r²SCAN+rVV10 run on GaN (wurtzite), Ca content 8.33% and Hf content 8.33% of cation sites, (0001) film at 0% biaxial strain, one quasi-random Ga40Ca4Hf4N48 cell, lowest unconstrained path found for polarization reversal in 48 formula units (remark: not checked against measurements) finished: barrier height for polarization switching = 94.8 meV per formula unit
rev-vdW-DF2 run on Si₀.₅Ge₀.₅(100) with each dimer bearing OH at its Si end and H at its Ge end, on alternating sides from dimer to dimer along the row, band of the symmetric C-H stretch of CH3 bonded to Si (3 modes per cell) at the reacting site after the step O-H* + SiMe3(NMe2) → O-SiMe3* + HNMe2, 1.2 nm² cell (remark: one random arrangement of the alloy; the product may have lower forms) finished: average length of the bonds undergoing the stretching vibration = 1.104 Å
HSE06 ΔSCF run on pseudomorphic Al₀.₂₅Ga₀.₇₅N/GaN(0001), Ga atom (bonded to 3 N at 1.93 to 1.94 Å; 2.0 Å from the defect's centre; 1.0 Å into the GaN from the interface at the Ga face (0001) of GaN) at an N vacancy (charge +1; 1.6 Å into the GaN from the interface at the Ga face (0001) of GaN) in a stack (remark: atoms' shifts narrowly missed their lab check; one small model of the interface; the alloy is an ordered stand-in) finished: ΔBE(Ga 2p) vs. the interior average of defect-free GaN = 0.67 eV
r²SCAN on HSE06 geometries run on zinc-blende GaP (F-43m), Cd on Ga's site next to Cd on Ga's site, charge -1, spin 1/2, about C2v symmetry, nucleus: Cd with 4 P at 2.48 to 2.52 Å, part of the defect, 2.52 Å from the atom with the most spin, mean of 2 alike finished: ∫(ρ↑ − ρ↓) dV over the atom's Voronoi cell = 0.035 electrons
DFT (r2SCAN) run on amorphous In₂O₃, In atom (bonded to 6 O; 2.72 Å from the defect) at interstitial H (charge +1; as a hydroxyl; nearest metals In at 2.4 Å, In at 2.7 Å, In at 2.8 Å, In at 2.9 Å and In at 3.7 Å) (remark: such values missed their lab check, which had only other elements; a learned potential made the glass) finished: quadrupole coupling constant C_Q of ¹¹⁵In = -152 MHz, EFG asymmetry parameter η = 0.32
rev-vdW-DF2 run on adsorbed SiH₃ on tetragonal WSi₂(112) (Si termination, Si precoverage 7.2 nm⁻²), 1.24 nm² cell (remark: this method missed its lab check on clean surfaces; the surface itself rearranges; an adsorbed state may be short-lived) finished: shift in adsorption energy vs. the clean surface (positive if weaker) = 0.13 eV
RPBE on r²SCAN geometries run on Ti₅Si₃ (No. 193), substitutional potassium impurity at the silicon site, rich limits set by the pure elements or spontaneous vacancies, ignoring other compounds (remark: not checked against measurements) finished: heat of solution of bulk potassium at the Ti-rich limit = 6.11 eV, heat of solution of bulk potassium at the Si-rich limit = 8.11 eV
HSE06 on r²SCAN geometries run on amorphous In-Ga-Zn-O (In:Ga:Zn = 3:1:2), O atom (bonded to 1 In, 1 Ga and 1 Zn; 3.81 Å from the defect) at an O vacancy (charge +2; the missing O was bonded to 3 In; nearest metals In at 2.5 Å, In at 2.6 Å, In at 3.0 Å, Zn at 3.2 Å and Zn at 3.4 Å) (remark: such values missed their lab check; a learned potential made the glass) finished: NQCC C_Q for ¹⁷O = 4.96 MHz
hybrid DFT (HSE06) run on tetragonal SrTiO₃, substitutional chromium impurity at the titanium site, net spin 2 μB at charge 0 and 3 μB at charge -1 (remark: the carrier changes its orbital on the way; depends on the cell's size; may include a distortion of the host itself; such barriers missed their lab check, and real ones can be far lower) finished: classical barrier to electron trapping by the defect in charge state 0, from configuration-coordinate curves = 0.15 eV, electron capture barrier from Marcus theory (initial charge state 0) = 0.20 eV, hole capture barrier from Marcus theory (initial charge state -1) = 0.01 eV
DD-r²SCAN run on monoclinic Ga₂O₃, complex of a vacant oxygen site and a substitutional tin impurity at the gallium site, on the Ga site with 4 O neighbours at a mean 1.84 Å and the O site with 3 Ga neighbours at a mean 1.91 Å, net spin 1 μB at charge +2 and 0 μB at charge +1, in a metastable form at charge +2 (remark: one charge is never the lowest (negative U); the pair isn't bound at some charges; the host also self-traps holes; such values missed their lab check) finished: vertical optical emission energy, defect to valence band, charge +1 before capture = 0.84 eV, vertical excitation energy from the VBM to the defect level, initial charge state +2 = 2.99 eV
r²SCAN ΔSCF on r²SCAN+rVV10 geometries run on bare GaAs(110), Al atom (bonded to 3 C, and to As of the surface) of intact adsorbed AlEt3, coverage 0.74 per nm² (remark: its lab check passed, but had no case like this; partly dissociated, with a bond stretched by over 18%; its calibration, in a metal, may not carry over) finished: Al 2p3/2 binding energy (referenced to the vacuum level of the adsorbate-free surface, calibrated to one measured line) = 78.11 eV
hybrid DFT (HSE06) run on (O₂)_i in a-GaZnO (Ga:Zn = 5:1), at a site beside a void where it rests at charge 0 as a triplet O2 molecule, with O bonded to no metal, and O bonded to no metal, Fermi level at the conduction band minimum, against O2 gas (remark: a learned potential made the glass; not checked against measurements, and a related check on crystals missed; without dispersion; one site in one model) finished: formation energy in charge state 0 = 1.20 eV, formation energy in charge state -2 = -0.87 eV
HSE06 on r²SCAN geometries run on amorphous In-Ga-Zn-O (In:Ga:Zn = 5:1:3), O atom (bonded to 1 In and 3 Zn; 2.85 Å from the defect) at an O vacancy (charge 0; the missing O was bonded to 2 In and 2 Zn; nearest metals Zn at 1.5 Å, In at 1.9 Å, In at 2.0 Å, Zn at 2.9 Å and Zn at 3.5 Å) (remark: such values missed their lab check; a learned potential made the glass; the structure isn't a minimum in HSE06) finished: NQCC C_Q for ¹⁷O = 3.20 MHz
PBEsol on HSE06 geometries run on o-HfO₂ (No. 29), complex of a substitutional titanium impurity at the hafnium site and a substitutional silicon impurity at the hafnium site, charge +1, spin 1/2, about C1 symmetry, nucleus: Hf with 7 O at 2.08 to 2.25 Å, 3.64 Å from the atom with the most spin (remark: a lower, rearranged state exists; the electron may be partly the host's own) finished: ∫(ρ↑ − ρ↓) dV over the atom's Voronoi cell = -0.001 electrons
DFT (r2SCAN) run on amorphous In-Zn oxide (In:Zn = 5:1), In atom (bonded to 5 O and 1 H; to 5 O without the defect; 2.27 Å from the defect) at interstitial H (charge -1; as H on metal; nearest metals In at 1.8 Å, In at 2.3 Å, In at 2.5 Å, In at 3.1 Å and In at 3.1 Å) (remark: such values missed their lab check, which had only other elements; a learned potential made the glass; usually not the lowest form at this charge; includes a lasting rearrangement of the glass; the sign means little, as η is near 1) finished: quadrupole coupling constant C_Q of ¹¹⁵In = 286 MHz, EFG asymmetry parameter η = 0.93
r²SCAN+rVV10//rev-vdW-DF2 run on dissociation of adsorbed W(cyclo[CCHCHCHCHCH])(C₆H₆) into W(C₆H₆)* and cyclo[CCHCHCHCHCH]* on W(110) (remark: the same calculation in rev-vdW-DF2 missed its lab check; an adsorbate's ring lies on the surface, and has nearly left its metal) finished: forward activation barrier from the adsorbed reactant = 1.16 eV
PBEsol on HSE06 geometries run on A-type La₂O₃, complex of a substitutional germanium impurity at the lanthanum site and a substitutional fluorine impurity at the oxygen site, charge +1, spin 1/2, on the O site with 6 La at a mean 2.73 Å, about Cs symmetry, nucleus: La with 7 O at 2.36 to 2.78 Å, 3.92 Å from the atom with the most spin, mean of 2 alike (remark: this charge is never the stable one) finished: ∫(ρ↑ − ρ↓) dV over the atom's Voronoi cell = 0.007 electrons
r²SCAN+rVV10 run on layered hexagonal (held flat) AlN with Si on 6.25% of the cation sites and compensating vacancies on 2.08% of the cation sites, clamped to the wurtzite phase's (0001) plane at +2% biaxial strain, one quasi-random Al44Si3N48 cell finished: mean atomic charge of Al from Bader analysis = 2.53 e, mean atomic charge of Si from Bader analysis = 3.19 e, mean atomic charge of N from Bader analysis = -2.52 e
ωB97M-V/SMD//B3LYP-D4 run on the intermediate in the aqueous cleavage of the Si-N bond of Si(NH2)2(OH)-NHSiH3 (a cluster model of silicon nitride) by F⁻, no further explicit waters, etchant at 1 mol/L, associative path; at this point: adduct finished: Wiberg bond index of the Si–N bond to the leaving group = 0.68, IAO charge on the central Si atom = 1.77 e, IAO partial charge of the leaving nitrogen atom = -1.19 e, WBI(Si–F, new bond) = 0.40
DD-RSH-CAM run on Zn4SeS3 (P-43m), Sn on Zn's site, an ordered alloy (remark: a charge may not be stable) finished: transition level ε(2+/+) measured from the VBM = 1.93 eV, transition level ε(2+/+) measured down from the CBM = 1.78 eV, transition level ε(+/0) measured from the VBM = 1.97 eV, transition level ε(+/0) measured down from the CBM = 1.74 eV
r²SCAN molecular dynamics run on surface obtained by adding 1.3 F atoms per nm² to bare Mo(100), recoil ejection of F from the surface, kick along the outward normal to the F atom, which has 2 F-Mo bonds to the surface and is outermost, 0.79 nm² cell at 0 K (remark: not checked against measurements) finished: estimated asymptotic outward kinetic energy of F for an initial recoil energy of 8.028 eV = 2.45 eV
hybrid DFT (HSE06) run on oxygen vacancy with an added sulfur atom near the interface of monoclinic HfO₂(001) deposited on amorphous SiO₂, 0.2 Å into the monoclinic HfO2 from interface 1 (remark: one site in one model; a metastable level; the defect moves or rebonds away from this site; includes a wider rearrangement of the stack; this method missed its lab check) finished: defect level (+2/+1) measured from the valence band edge of monoclinic HfO₂ = 2.98 eV, defect level (+1/0) measured from the valence band edge of monoclinic HfO₂ = 1.92 eV
transition-state theory on RPBE with PBEsol's prefactor run on a single Pt adatom at a B step (with a triangular microfacet) of Pd(111) (remark: the same calculation in r2SCAN+rVV10 missed its lab check on barriers; the adatom is metastable, as it's lower once it enters or rearranges the surface; the slab's magnetism may be an artefact; only a scale, as the barrier is under 3 kT) finished: k_terrace per path for hopping (T = 400 °C) = 1.4e+11 s⁻¹
transition-state theory on ωB97M-V//r²SCAN+rVV10 with a CCSD(T) cluster correction run on β-Si₃N₄(0001) terminated with 6.0 NH₂/nm² and 6.0 NH/nm², etch step (*N)2(*NH)SiF + HF(g) → (*N)2SiF2···*NH2 (HF adding across the Si-N back bond (to *NH), with a neighbouring group of the surface as the proton's relay), 1.50 nm² cell (remark: r2SCAN+rVV10 missed its lab check on barriers; a higher saddle may lie on the way; other bonds change too) finished: log10 of the rate in s⁻¹ at which a free site reacts over the barrier with the gas at 1 Torr, 250 °C = -6.5, log10 of the rate in s⁻¹ at which a free site reacts over the barrier with the gas at 1 Torr, 600 °C = -3.2, log10 of the rate constant (s⁻¹) from the adsorbed state at 25 °C = -13.0, log10 of the rate constant (s⁻¹) from the adsorbed state at 250 °C = -2.3, log10 of the rate constant (s⁻¹) from the adsorbed state at 600 °C = 3.4
r²SCAN with HSE06 band edges run on HfZrO₄ (No. 2), substitutional tungsten impurity at the hafnium site, an ordered alloy (remark: a charge may not be stable; the carriers may be the host's own; a further charge may be stable) finished: lowest value of q among the stable charge states = -4 e
r²SCAN+rVV10 run on clean (0001) face of Al₂O₃ in the alpha phase, surface O atom (bonded to 3 Al, and to Nb of the adsorbate; level with the adsorbate-free surface's top heavy atom; one of 3 alike) beside intact adsorbed NbCl5, coverage 0.73 per nm² (remark: at best metastable, as a reacted form is lower) finished: length of the shortest oxygen–aluminum bond = 1.80 Å, d_max(O–Al) = 2.03 Å, surface–adsorbate O–Nb bond length = 2.18 Å
LAK on r²SCAN geometries run on amorphous InGaO_x (In/Ga = 3/1), O atom (bonded to 3 In and 1 Ga; 3.43 Å from the defect) at interstitial H (charge -1; as a hydroxyl; nearest metals Ga at 2.3 Å, In at 2.7 Å, In at 2.8 Å, In at 2.9 Å and In at 3.1 Å) (remark: such values missed their lab check; a learned potential made the glass; metals trap two of the electrons, and in HSE06 such forms are almost never as stable as charge +1; includes a lasting rearrangement of the glass) finished: NQCC C_Q for ¹⁷O = 2.25 MHz
r²SCAN-D4//ωB97X-D3(BJ) run on gas-phase dissociation SeH(NEt2) → Se(NEt2) + H (remark: not checked against measurements) finished: bond strength (BDE, 0 K) = 2.59 eV
HISS run on cubic Y₂O₃ (No. 206), substitutional cobalt impurity at the yttrium site, on the Y site with 6 O neighbours at a mean 2.28 Å, net spin 3 μB at charge +1 and 4 μB at charge 0, in a metastable form at charge +1 (remark: the same atoms are lower as another defect; the host also self-traps holes; such barriers missed their lab check, and real ones can be far lower) finished: classical hole-capture energy barrier from the crossing of the configuration-coordinate curves, initial charge 0 = 0.00 eV, hole capture barrier from Marcus theory (initial charge state 0) = 0.02 eV
r²SCAN+rVV10 run on Ge(100)-(2×1):I with one I on each dimer atom, etch step (*Ge)2(*GeI)GeI + I(g) → (*Ge)2GeI2 + *GeI• (I• breaking the Ge-Ge dimer bond), 1.28 nm² cell (remark: this method missed its lab check on barriers; a barrierless path may exist; its electronic state is in doubt; semilocal DFT tends to lower or remove radicals' barriers) finished: intrinsic activation energy (relative to the adsorbed reactant) = 0.79 eV, overall activation energy, taken as the largest climb from any state to a later one = 0.79 eV
HSE06 on r²SCAN+rVV10 geometries run on tetragonal (P42/nmc) HfO2 with Gd on 12.5% of the cation sites and compensating vacancies on 3.12% of the O sites, clamped to the polar phase's (111) plane at 0% biaxial strain, in its own lowest orientation, one quasi-random Hf28Gd4O62 cell (remark: not checked against measurements; the tetragonal cell is distorted, and is tetragonal only on average; 4f levels left out) finished: computed E_g (counting any defect levels) = 6.00 eV
PBEsol ΔSCF on HSE06 geometries run on amorphous ZrO2 on amorphous SiO2, Si atom (bonded to 3 O at 1.54 to 1.56 Å; 2.2 Å from the defect's centre; 3.6 Å into the amorphous SiO2 from the interface) at an O vacancy (charge +2; 3.1 Å into the amorphous SiO2 from the interface) in a stack (remark: atoms' shifts narrowly missed their lab check; one small model of the interface; a final state kept from drawing electrons into an empty level; the frozen core made Si's shifts 12% too large in test molecules) finished: Si 2p chemical shift from the average binding energy in the bulk-like region of the amorphous SiO₂ in the absence of the defect = 1.94 eV, Si 2p core-level shift in the initial-state approximation, relative to the average for atoms inside the amorphous SiO₂ in the absence of the defect = 2.12 eV, final-state shift ΔE_FS(Si 2p) vs. the mean line inside a-SiO₂ without the defect = -0.18 eV